DFT results

crystal  symmetry  functional  mean atomic volume [A^3/atom]
Al4 C1 N2 O1  Pmn2₁  r²SCAN  10.8
Mn4 Si1 Te2  I4/mmm  r²SCAN+rVV10  23.1